Relaxed structures from a DFT study of a Si vacancy near the interface of SiO2 on Si(001) (model 3)

They can include metastable forms and reference structures, such as a clean host or a free molecule. Learned potentials proposed many of the starting structures, and made any amorphous part.

A periodic cell (H6O69Si132, charge -2), relaxed in r2SCAN:
207
Lattice="10.8886 0 0 0 10.8886 0 0.5359 0.1607 30.0152" pbc="T T T"
O 8.313 2.718 0.249
O 2.816 8.208 0.153
Si 4.38 4.082 0.645
Si 1.679 7.111 0.636
Si 3.934 9.33 0.635
Si 1.278 1.268 0.701
Si 9.146 9.08 0.733
Si 7.247 1.573 0.787
Si 7.442 7.377 0.763
Si 9.423 3.768 0.887
Si 2.809 5.4 1.853
Si 5.567 8.208 1.941
Si 2.819 0.04 1.974
Si 8.295 5.521 1.978
Si 0.082 8.201 1.977
Si 5.652 2.754 2.063
Si 8.296 10.835 2.078
Si 10.917 2.579 2.187
Si 4.203 1.386 3.34
Si 1.462 4.08 3.314
Si 4.198 6.762 3.26
Si 1.43 9.577 3.347
Si 6.945 4.167 3.399
Si 9.687 6.794 3.38
Si 6.825 9.573 3.397
Si 9.601 1.25 3.527
Si 2.818 8.153 4.625
Si 2.827 2.746 4.692
Si 8.255 2.735 4.748
Si 0.13 5.428 4.727
Si 5.516 5.465 4.723
Si 8.249 8.175 4.686
Si 5.509 0.038 4.759
Si 0.113 10.842 4.825
Si 4.138 9.519 6.044
Si 1.466 1.39 6.08
Si 6.877 1.399 6.106
Si 4.165 4.098 6.086
Si 9.636 4.081 6.081
Si 1.476 6.821 6.054
Si 6.878 6.834 6.059
Si 9.588 9.499 6.115
Si 10.982 2.729 7.447
Si 2.81 5.472 7.442
Si 8.236 5.451 7.391
Si 10.968 8.144 7.434
Si 5.506 8.186 7.421
Si 2.801 10.891 7.411
Si 5.518 2.743 7.459
Si 8.236 10.903 7.452
Si 4.154 1.351 8.779
Si 9.6 1.384 8.81
Si 1.439 4.106 8.791
Si 6.885 4.125 8.79
Si 4.156 6.842 8.818
Si 9.579 6.79 8.766
Si 1.427 9.547 8.768
Si 6.846 9.547 8.795
Si 2.825 2.744 10.117
Si 10.915 5.435 10.124
Si 8.203 8.15 10.111
Si 10.971 10.897 10.14
Si 8.23 2.763 10.156
Si 5.534 5.481 10.161
Si 2.768 8.217 10.162
Si 5.479 10.89 10.168
Si 1.364 6.82 11.444
Si 9.566 9.513 11.432
Si 1.474 1.387 11.465
Si 6.808 1.424 11.476
Si 4.185 4.09 11.491
Si 9.575 4.124 11.547
Si 6.882 6.826 11.558
Si 4.126 9.546 11.581
Si 2.772 5.484 12.732
Si 8.179 10.891 12.711
Si 11.003 2.736 12.799
Si 10.848 8.124 12.823
Si 2.8 0.106 12.925
Si 5.557 2.812 12.933
Si 5.466 8.134 12.933
Si 8.163 5.419 12.963
Si 9.553 1.351 14.008
Si 1.474 4.136 14.122
Si 1.327 9.541 14.064
Si 4.072 6.696 14.243
Si 6.832 9.64 14.156
Si 4.14 1.532 14.341
Si 9.494 6.841 14.318
Si 6.702 4.267 14.428
Si 8.32 2.786 15.352
Si 2.737 8.278 15.366
Si 10.784 10.8 15.374
Si 11.04 5.48 15.51
Si 5.573 0.158 15.615
Si 3.129 3.296 15.623
Si 7.974 8.203 15.618
O 0.968 0.867 16.183
Si 4.486 5.26 16.297
Si 4.461 9.242 16.601
Si 10.044 3.715 16.673
Si 5.974 7.392 16.662
Si 7.282 1.341 16.849
Si 1.784 6.677 16.751
Si 9.227 9.781 16.857
O 2.352 2.811 17.052
Si 0.858 2.155 17.161
O 3.119 5.827 17.177
O 8.302 0.155 17.41
O 5.267 4.398 17.519
H 9.543 4.11 18.012
H 3.959 9.562 17.971
O 6.865 2.334 18.105
O 0.995 7.207 18.093
O 9.962 9.104 18.178
O 0.459 1.492 18.605
Si 6.266 3.776 18.598
Si 10.599 7.773 18.866
Si 6.323 7.896 18.866
O 7.416 4.875 18.996
O 9.452 6.631 19.008
O 6.402 9.508 19.355
Si 7.944 6.326 19.567
O 4.972 7.348 19.675
O 5.479 3.412 19.979
Si 10.932 1.313 20.136
O 11.155 8.199 20.338
O 4.935 0.798 20.355
O 9.33 1.157 20.45
Si 5.81 10.341 20.619
O 0.724 10.835 20.727
Si 4.746 2.325 20.906
O 0.547 2.634 20.897
O 3.172 2.665 20.971
O 8.083 6.198 21.204
Si 4.666 7.684 21.213
Si 10.99 9.46 21.317
O 1.752 4.905 21.399
O 3.137 7.269 21.541
O 4.913 9.276 21.482
O 7.075 10.887 21.468
Si 8.651 0.221 21.596
Si 1.823 3.278 21.62
O 9.398 9.674 21.568
O 5.659 6.812 22.153
Si 2.423 6.05 22.313
O 5.371 2.465 22.412
Si 7.085 6.128 22.461
O 0.802 9.144 22.741
O 6.931 4.574 22.887
O 8.894 0.886 23.055
O 3.569 5.252 23.135
O 1.665 2.847 23.169
O 1.378 6.661 23.388
Si 6.146 3.323 23.534
O 7.672 6.985 23.7
H 1.992 3.394 23.887
Si 0.725 8.043 23.91
O 10.101 7.725 24.332
O 7.14 2.351 24.358
Si 8.159 1.107 24.464
O 5.139 3.928 24.661
Si 3.952 5.011 24.668
Si 8.705 7.198 24.902
O 7.355 10.649 24.924
O 1.484 8.611 25.208
O 2.636 4.336 25.342
O 4.31 6.423 25.358
O 9.327 1.462 25.527
O 8.875 5.752 25.626
O 5.59 8.737 25.742
O 8.142 8.319 25.943
H 2.936 10.56 25.914
Si 7.015 9.487 26.001
O 0.773 2.677 26.177
Si 4.674 7.58 26.429
Si 2.236 9.373 26.414
Si 2.034 3.573 26.63
Si 10.186 2.19 26.668
O 3.334 8.3 26.99
O 9.408 3.548 27.111
Si 9.04 5.129 27.103
O 3.178 2.624 27.251
O 5.347 4.16 27.427
O 1.161 9.854 27.537
O 6.959 10.194 27.459
O 5.489 6.829 27.618
O 5.397 1.447 27.726
O 1.658 4.717 27.693
O 10.409 1.09 27.84
O 10.226 5.998 27.803
O 7.66 5.313 27.907
Si 4.598 2.825 27.988
Si 6.078 5.421 28.162
Si 6.156 0.238 28.505
Si 0.625 5.501 28.648
Si 11.086 10.678 28.551
O 9.962 9.677 29.161
O 1.423 6.731 29.307
H 7.687 7.315 29.343
O 5.087 10.205 29.3
O 7.21 0.944 29.491
O 4.392 3.114 29.569
H 2.313 2.383 29.719
O 10.961 4.444 29.72
O 1.017 0.278 29.849
O 5.792 5.317 29.755

A periodic cell (H6O69Si132, charge -2), relaxed in r2SCAN:
207
Lattice="10.8886 0 0 0 10.8886 0 0.5359 0.1607 30.0152" pbc="T T T"
O 2.828 8.196 0.145
O 8.318 2.706 0.243
Si 4.397 4.069 0.612
Si 1.684 7.102 0.624
Si 3.955 9.313 0.622
Si 1.302 1.269 0.688
Si 9.164 9.082 0.738
Si 7.258 1.554 0.78
Si 7.457 7.381 0.771
Si 9.427 3.769 0.858
Si 2.827 5.39 1.836
Si 5.58 8.206 1.948
Si 2.84 0.034 1.96
Si 8.31 5.516 1.974
Si 0.098 8.195 1.979
Si 5.662 2.747 2.05
Si 8.308 10.83 2.088
Si 0.043 2.588 2.163
Si 4.214 1.382 3.338
Si 1.477 4.077 3.308
Si 4.21 6.759 3.256
Si 1.45 9.576 3.342
Si 6.955 4.164 3.392
Si 9.699 6.789 3.384
Si 6.835 9.568 3.41
Si 9.619 1.26 3.518
Si 2.834 8.152 4.629
Si 2.836 2.741 4.695
Si 8.269 2.737 4.748
Si 0.145 5.423 4.732
Si 5.534 5.47 4.722
Si 8.261 8.166 4.697
Si 5.516 0.039 4.768
Si 0.129 10.847 4.818
Si 1.474 1.385 6.094
Si 6.888 1.404 6.111
Si 4.179 4.107 6.079
Si 9.652 4.075 6.094
Si 1.49 6.822 6.061
Si 6.898 6.824 6.086
Si 4.146 9.52 6.062
Si 9.603 9.503 6.112
Si 8.264 5.437 7.424
Si 2.828 5.472 7.449
Si 10.98 8.149 7.435
Si 5.523 8.19 7.439
Si 2.801 10.889 7.439
Si 10.988 2.719 7.471
Si 5.53 2.761 7.456
Si 8.252 10.909 7.452
Si 4.155 1.389 8.776
Si 9.602 1.371 8.842
Si 1.455 4.105 8.801
Si 6.905 4.103 8.823
Si 4.169 6.844 8.831
Si 9.613 6.796 8.787
Si 1.415 9.544 8.801
Si 6.866 9.565 8.805
Si 5.493 0.06 10.148
Si 8.235 8.168 10.119
Si 2.816 2.744 10.154
Si 8.235 2.731 10.217
Si 10.965 5.442 10.151
Si 5.557 5.486 10.172
Si 2.769 8.209 10.179
Si 10.946 10.879 10.198
Si 1.442 1.389 11.507
Si 4.196 4.112 11.503
Si 1.403 6.816 11.516
Si 6.904 6.854 11.55
Si 9.557 9.483 11.527
Si 4.109 9.634 11.515
Si 6.82 1.373 11.573
Si 9.611 4.12 11.551
Si 2.83 5.478 12.82
Si 5.488 8.277 12.809
Si 2.761 0.084 12.948
Si 10.985 2.731 12.863
Si 8.29 5.514 12.934
Si 10.834 8.054 12.897
Si 8.124 10.791 12.869
Si 5.508 2.804 12.957
Si 9.497 1.338 14.054
Si 4.186 6.9 14.14
Si 1.329 9.475 14.114
Si 1.463 4.153 14.184
Si 6.902 4.196 14.298
Si 4.094 1.519 14.356
Si 6.714 9.54 14.362
Si 9.451 6.888 14.473
Si 10.671 10.684 15.372
Si 8.367 2.776 15.508
Si 5.872 5.976 15.524
Si 2.745 8.213 15.476
Si 10.968 5.402 15.563
Si 5.446 0.151 15.675
Si 2.988 3.152 15.697
Si 7.46 8.017 16.086
O 0.76 0.777 16.247
Si 4.268 4.844 16.825
Si 1.688 6.599 16.822
Si 7.203 1.279 16.882
Si 9.923 3.809 16.928
Si 4.008 9.594 16.865
Si 9.062 9.626 16.875
O 2.192 2.671 17.082
Si 0.644 2.116 17.175
O 8.253 0.101 17.377
O 2.986 5.732 17.38
H 3.112 10.368 17.779
Si 5.77 8.596 18.043
O 4.994 4.159 18.121
O 0.947 7.237 18.143
O 6.742 2.155 18.201
O 9.87 9.058 18.209
O 0.366 1.413 18.622
Si 6.266 3.541 18.892
Si 10.51 7.74 18.905
O 9.379 6.58 18.976
O 6.142 9.912 19.031
O 7.428 4.662 19.066
O 5.308 7.445 19.192
Si 8.788 5.266 19.746
H 9.799 4.253 19.998
Si 10.905 1.302 20.157
O 5.75 3.152 20.375
O 11.017 8.171 20.4
O 9.303 1.221 20.479
Si 5.727 10.368 20.521
O 4.68 0.711 20.632
O 0.659 10.808 20.742
Si 4.93 7.519 20.768
O 0.609 2.6 20.888
O 3.229 2.79 21.127
O 3.405 7.034 21.105
Si 4.728 2.229 21.202
O 8.384 5.849 21.231
O 5.091 9.065 21.262
O 7.023 10.924 21.303
O 1.74 4.934 21.377
Si 10.886 9.466 21.35
Si 8.57 0.283 21.577
O 9.306 9.731 21.616
Si 1.802 3.322 21.661
O 5.892 6.572 21.655
Si 2.599 6.078 22.124
Si 7.213 5.934 22.313
O 5.286 2.304 22.735
O 0.695 9.211 22.787
O 6.916 4.445 22.886
O 8.72 0.995 23.023
O 3.674 5.28 23.056
O 1.544 2.944 23.21
O 1.659 6.856 23.186
O 7.663 6.895 23.553
Si 6.132 3.293 23.692
H 1.893 3.495 23.917
Si 0.757 8.011 23.852
O 10.171 7.452 24.188
Si 8.151 1.144 24.511
O 7.146 2.405 24.588
Si 3.942 5.078 24.623
O 5.142 4.021 24.751
Si 8.709 7.109 24.759
O 7.368 10.669 24.939
O 1.403 8.53 25.235
O 2.609 4.415 25.298
O 4.268 6.499 25.3
O 9.417 1.429 25.483
O 8.791 5.699 25.569
O 5.634 8.729 25.745
O 8.202 8.304 25.759
H 2.862 10.522 25.804
Si 7.071 9.459 25.969
O 0.816 2.704 26.194
Si 4.684 7.592 26.412
Si 2.205 9.344 26.379
Si 10.226 2.188 26.647
Si 2.091 3.603 26.604
Si 9.057 5.115 27.047
O 3.35 8.329 26.972
O 9.4 3.526 27.066
O 3.274 2.658 27.155
O 5.492 4.102 27.429
O 1.169 9.85 27.529
O 7.034 10.131 27.454
O 5.492 6.784 27.572
O 5.43 1.389 27.711
O 1.748 4.703 27.727
O 10.305 5.967 27.662
O 10.435 1.096 27.831
O 7.731 5.359 27.933
Si 4.673 2.799 27.95
Si 6.137 5.41 28.15
Si 6.207 0.185 28.485
Si 11.102 10.68 28.544
Si 0.65 5.496 28.603
O 9.976 9.687 29.166
O 1.409 6.735 29.299
O 5.136 10.152 29.28
H 7.692 7.332 29.351
O 7.24 0.909 29.484
O 4.423 3.102 29.526
H 2.342 2.381 29.703
O 10.916 4.46 29.659
O 5.813 5.316 29.738
O 1.042 0.278 29.838

A periodic cell (H6O69Si132, charge -2), relaxed in r2SCAN:
207
Lattice="10.8886 0 0 0 10.8886 0 0.5359 0.1607 30.0152" pbc="T T T"
O 8.318 2.712 0.247
O 2.814 8.2 0.153
Si 1.668 7.111 0.643
Si 1.304 1.271 0.733
Si 4.396 4.101 0.681
Si 3.929 9.32 0.653
Si 7.252 1.575 0.805
Si 7.464 7.382 0.791
Si 9.149 9.093 0.768
Si 9.436 3.763 0.87
Si 2.815 5.41 1.865
Si 5.578 8.213 1.945
Si 2.84 0.034 1.994
Si 8.332 5.517 1.979
Si 0.091 8.211 1.991
Si 5.68 2.771 2.085
Si 8.302 10.842 2.1
Si 0.04 2.588 2.184
Si 4.23 1.387 3.35
Si 1.481 4.074 3.321
Si 4.22 6.768 3.265
Si 6.985 4.176 3.413
Si 9.715 6.79 3.389
Si 1.456 9.571 3.364
Si 6.838 9.568 3.41
Si 9.62 1.258 3.534
Si 2.855 8.152 4.629
Si 2.85 2.741 4.687
Si 0.159 5.421 4.728
Si 5.548 5.476 4.715
Si 8.276 8.171 4.671
Si 5.531 0.037 4.764
Si 8.288 2.743 4.751
Si 0.137 10.844 4.818
Si 1.517 6.811 6.049
Si 1.495 1.381 6.082
Si 6.911 1.399 6.1
Si 4.199 4.101 6.064
Si 9.674 4.073 6.093
Si 6.923 6.833 6.066
Si 4.174 9.512 6.058
Si 9.617 9.492 6.099
Si 11.019 2.719 7.448
Si 5.552 2.755 7.426
Si 8.286 5.445 7.398
Si 2.856 5.461 7.427
Si 11.006 8.14 7.405
Si 5.556 8.184 7.425
Si 2.833 10.884 7.411
Si 8.278 10.9 7.43
Si 4.192 1.374 8.746
Si 9.641 1.361 8.806
Si 1.495 4.089 8.782
Si 6.931 4.102 8.778
Si 4.205 6.824 8.803
Si 9.648 6.788 8.76
Si 1.458 9.526 8.761
Si 6.906 9.552 8.789
Si 2.864 2.725 10.126
Si 8.267 2.736 10.148
Si 11.003 5.433 10.113
Si 5.581 5.455 10.149
Si 2.818 8.195 10.135
Si 8.29 8.16 10.098
Si 5.527 10.931 10.114
Si 11.007 10.871 10.141
Si 1.509 1.352 11.473
Si 6.858 1.395 11.498
Si 4.233 4.067 11.505
Si 9.646 4.102 11.493
Si 1.472 6.784 11.472
Si 6.935 6.838 11.499
Si 9.642 9.49 11.482
Si 4.161 9.6 11.485
Si 11.036 2.713 12.784
Si 2.879 5.456 12.808
Si 10.976 8.095 12.849
Si 5.536 8.244 12.78
Si 8.199 10.836 12.753
Si 8.297 5.467 12.862
Si 2.83 10.934 12.927
Si 5.546 2.743 12.956
Si 9.591 1.317 13.989
Si 1.523 4.073 14.134
Si 4.256 6.846 14.134
Si 1.466 9.451 14.168
Si 6.89 9.529 14.21
Si 6.906 4.189 14.263
Si 9.58 6.842 14.295
Si 4.171 1.397 14.388
Si 10.791 10.718 15.333
Si 8.366 2.722 15.404
Si 11.056 5.414 15.483
Si 5.889 5.919 15.543
Si 7.984 8.008 15.628
Si 2.909 8.173 15.553
Si 3.012 3.041 15.674
Si 5.604 10.896 15.687
O 0.909 0.814 16.189
Si 10.042 3.707 16.716
Si 4.233 4.755 16.717
Si 1.734 6.571 16.805
Si 9.217 9.698 16.771
Si 7.275 1.261 16.855
Si 4.501 9.235 16.974
O 2.268 2.643 17.138
Si 0.748 2.055 17.21
O 2.98 5.644 17.347
O 8.302 10.958 17.358
O 4.883 3.97 17.998
H 9.537 4.141 18.041
H 3.713 9.936 18.043
O 6.886 2.236 18.137
O 0.876 7.102 18.101
O 10.004 9.121 18.106
O 11.177 1.385 18.614
O 7.236 4.902 18.746
Si 5.912 8.133 18.657
Si 6.247 3.601 18.75
O 9.198 6.715 18.791
Si 10.465 7.738 18.806
Si 7.647 6.422 19.218
O 6.267 9.588 19.421
O 4.817 7.41 19.688
Si 10.888 1.226 20.174
O 5.83 3.264 20.276
O 10.945 8.087 20.323
O 4.83 0.807 20.556
O 9.297 1.145 20.555
Si 5.721 10.355 20.744
O 0.649 10.71 20.691
O 0.646 2.517 20.876
O 7.694 6.391 20.868
O 3.275 2.864 20.968
Si 4.792 2.343 21.097
Si 4.54 7.688 21.254
Si 10.886 9.358 21.308
O 1.631 4.878 21.481
Si 1.849 3.256 21.636
O 3.018 7.241 21.57
O 4.82 9.265 21.563
O 9.317 9.639 21.625
O 7.019 10.877 21.553
Si 8.601 0.199 21.683
O 5.511 6.808 22.207
Si 6.994 6.175 22.304
Si 2.342 6.016 22.38
O 5.295 2.48 22.641
O 6.953 4.601 22.714
O 0.76 9.044 22.691
O 8.862 0.862 23.131
O 1.724 2.738 23.159
O 3.516 5.215 23.156
O 1.342 6.625 23.494
O 7.758 6.985 23.48
Si 6.209 3.44 23.572
H 2.122 3.225 23.888
Si 0.698 8.039 23.946
O 7.24 2.503 24.388
O 10.077 7.757 24.386
Si 8.13 1.16 24.53
O 5.299 4.184 24.69
Si 3.952 5.061 24.692
Si 8.635 7.219 24.81
O 7.216 10.765 24.959
O 1.475 8.693 25.186
O 2.728 4.223 25.354
O 4.151 6.509 25.364
O 9.314 1.431 25.594
O 8.761 5.795 25.585
O 8.001 8.354 25.787
O 5.473 8.801 25.759
Si 6.91 9.539 25.984
H 2.919 10.613 25.95
O 0.757 2.689 26.196
Si 2.19 9.436 26.432
Si 4.579 7.629 26.456
Si 10.167 2.223 26.705
Si 2.031 3.567 26.657
O 3.252 8.349 27.044
O 9.369 3.595 27.058
Si 8.987 5.173 27.065
O 3.128 2.615 27.355
O 5.288 4.166 27.45
O 1.086 9.921 27.514
O 6.931 10.187 27.469
O 1.634 4.781 27.63
O 5.424 6.838 27.596
O 5.383 1.453 27.747
O 10.192 6.027 27.754
O 10.386 1.17 27.918
O 7.609 5.343 27.878
Si 4.576 2.822 28.042
Si 6.029 5.439 28.16
Si 6.143 0.24 28.529
Si 0.59 5.525 28.617
Si 11.06 10.731 28.588
O 9.948 9.721 29.196
O 1.389 6.732 29.319
O 5.073 10.204 29.314
H 7.708 7.306 29.372
O 7.201 0.942 29.511
O 4.421 3.107 29.624
O 10.927 4.433 29.654
H 2.345 2.394 29.764
O 5.772 5.343 29.755
O 1.045 0.292 29.861

A periodic cell (H6O69Si132, charge -1, net moment 1 μB), relaxed in r2SCAN:
207
Lattice="10.8886 0 0 0 10.8886 0 0.5359 0.1607 30.0152" pbc="T T T"
O 2.811 8.181 0.15
O 8.319 2.698 0.248
Si 4.395 4.096 0.633
Si 1.657 7.091 0.613
Si 3.928 9.306 0.63
Si 1.28 1.292 0.706
Si 9.148 9.1 0.741
Si 7.246 1.561 0.785
Si 9.432 3.767 0.841
Si 7.456 7.378 0.769
Si 2.818 5.399 1.854
Si 5.577 8.204 1.946
Si 2.819 0.029 1.966
Si 8.323 5.516 1.971
Si 0.093 8.202 1.975
Si 5.672 2.768 2.065
Si 8.302 10.839 2.101
Si 0.04 2.607 2.183
Si 4.221 1.377 3.333
Si 1.487 4.078 3.329
Si 4.223 6.755 3.269
Si 6.983 4.162 3.408
Si 9.714 6.785 3.384
Si 1.456 9.562 3.357
Si 6.841 9.56 3.415
Si 9.629 1.259 3.53
Si 2.856 8.146 4.645
Si 2.855 2.732 4.703
Si 0.163 5.427 4.745
Si 5.56 5.467 4.737
Si 8.278 8.162 4.7
Si 5.531 0.034 4.772
Si 8.293 2.734 4.77
Si 0.145 10.842 4.829
Si 1.505 1.371 6.107
Si 6.914 1.388 6.12
Si 4.208 4.09 6.088
Si 9.684 4.071 6.114
Si 1.521 6.809 6.077
Si 6.933 6.822 6.1
Si 4.18 9.507 6.078
Si 9.629 9.489 6.122
Si 8.303 5.44 7.445
Si 11.018 8.139 7.447
Si 0.143 2.713 7.485
Si 5.563 2.744 7.466
Si 2.862 5.452 7.464
Si 5.564 8.181 7.465
Si 2.843 10.877 7.452
Si 8.285 10.893 7.465
Si 4.205 1.365 8.796
Si 9.652 1.353 8.844
Si 1.511 4.077 8.834
Si 6.943 4.093 8.823
Si 4.221 6.807 8.846
Si 9.672 6.782 8.815
Si 1.471 9.518 8.809
Si 6.917 9.552 8.838
Si 8.297 8.152 10.148
Si 2.885 2.716 10.189
Si 8.283 2.726 10.2
Si 5.596 5.439 10.203
Si 11.031 5.427 10.184
Si 2.835 8.18 10.185
Si 5.545 10.936 10.184
Si 11.02 10.87 10.191
Si 1.528 1.341 11.531
Si 1.515 6.77 11.548
Si 9.649 9.486 11.524
Si 4.178 9.584 11.535
Si 6.877 1.411 11.579
Si 4.259 4.056 11.579
Si 9.662 4.084 11.552
Si 6.949 6.821 11.552
Si 11.063 2.708 12.847
Si 5.547 8.217 12.835
Si 8.219 10.84 12.811
Si 2.947 5.457 12.91
Si 8.309 5.454 12.927
Si 11.005 8.104 12.883
Si 2.835 10.899 12.98
Si 5.577 2.765 13.075
Si 9.609 1.318 14.053
Si 1.553 4.074 14.199
Si 1.521 9.379 14.236
Si 6.879 9.524 14.247
Si 9.643 6.802 14.318
Si 4.247 6.923 14.273
Si 4.196 1.341 14.442
Si 6.964 4.23 14.428
Si 10.833 10.676 15.346
Si 8.428 2.725 15.511
Si 11.129 5.444 15.563
Si 8.046 8.009 15.61
Si 3.046 2.986 15.704
Si 3.04 8.317 15.707
Si 5.873 6.014 15.765
Si 5.623 10.862 15.761
O 0.946 0.778 16.193
Si 10.138 3.706 16.764
Si 4.227 4.692 16.801
Si 1.83 6.649 16.834
Si 9.256 9.657 16.829
Si 7.31 1.215 16.882
Si 0.803 2.018 17.22
O 2.338 2.575 17.174
O 2.985 5.597 17.383
O 8.355 10.922 17.373
Si 4.983 9.489 17.588
Si 5.961 7.29 18.015
O 4.962 3.959 18.058
H 9.678 4.077 18.121
O 6.863 2.108 18.188
O 0.993 7.154 18.159
O 10.005 9.055 18.158
H 3.624 9.525 18.194
O 11.206 1.338 18.597
Si 6.286 3.47 18.831
O 9.352 6.578 18.772
O 5.818 10.285 18.85
O 7.419 4.642 18.854
Si 10.542 7.693 18.859
Si 7.813 6.206 19.178
O 4.96 6.983 19.362
Si 10.867 1.232 20.153
O 5.807 3.137 20.333
O 10.942 8.083 20.387
Si 5.56 10.45 20.425
O 9.266 1.151 20.456
O 0.624 10.729 20.693
O 4.592 0.802 20.804
O 0.597 2.544 20.835
O 7.817 6.34 20.816
Si 4.63 7.501 20.862
O 3.224 2.98 21.017
O 4.878 9.094 21.006
Si 4.694 2.361 21.209
O 6.968 10.774 21.151
O 3.099 7.121 21.258
Si 10.848 9.396 21.328
Si 8.487 0.198 21.52
O 1.538 4.922 21.464
Si 1.761 3.309 21.632
O 9.273 9.674 21.604
O 5.559 6.762 21.974
Si 2.384 6.057 22.241
Si 7.032 6.156 22.216
O 5.219 2.551 22.737
O 6.979 4.595 22.676
O 0.703 9.156 22.736
O 8.568 0.923 22.962
O 3.522 5.252 23.077
O 1.596 2.792 23.152
O 1.476 6.768 23.368
O 7.72 7 23.421
Si 6.196 3.512 23.598
H 2.044 3.256 23.866
Si 0.704 8.068 23.917
O 10.101 7.637 24.306
Si 8.063 1.204 24.455
O 7.193 2.568 24.454
Si 3.923 5.131 24.626
O 5.32 4.339 24.683
Si 8.624 7.212 24.738
O 7.188 10.809 24.959
O 1.412 8.678 25.222
O 2.73 4.25 25.304
O 4.063 6.581 25.309
O 9.356 1.448 25.407
O 8.697 5.799 25.546
O 8.04 8.393 25.699
O 5.493 8.801 25.732
Si 6.926 9.547 25.946
H 2.87 10.628 25.899
O 0.767 2.692 26.152
Si 4.567 7.648 26.415
Si 2.174 9.447 26.419
Si 10.156 2.213 26.582
Si 2.044 3.571 26.602
O 9.345 3.573 26.964
Si 8.968 5.155 27.002
O 3.27 8.397 27.038
O 3.139 2.613 27.303
O 5.316 4.13 27.421
O 5.412 6.809 27.528
O 1.101 9.93 27.539
O 6.951 10.16 27.454
O 1.65 4.764 27.609
O 5.378 1.42 27.734
O 10.193 5.99 27.691
O 10.325 1.138 27.794
O 7.618 5.33 27.868
Si 4.582 2.8 28.003
Si 6.03 5.424 28.109
Si 6.154 0.213 28.502
Si 11.021 10.755 28.539
Si 0.584 5.505 28.568
O 9.927 9.735 29.177
O 1.369 6.713 29.299
O 5.091 10.175 29.302
H 7.703 7.301 29.351
O 7.202 0.919 29.5
O 4.424 3.092 29.591
O 10.913 4.425 29.621
O 5.752 5.347 29.711
O 0.954 0.377 29.83
H 2.356 2.417 29.759
